With DD-r²SCAN, we obtain for a manganese dopant on a hafnium site in HfZrO4 (HZO) [Pc] (ordered alloy, ground-state structure in each charge state) (remark: not checked against measurements) a (-/2-) CTL above the VBM of 3.07 eV, a linear pressure coefficient of ε(-1/-2) − E_VBM of 41 meV/GPa and a pressure dependence of the (-1/-2) level depth below EC, d(EC − ET)/dP of -27 meV/GPa.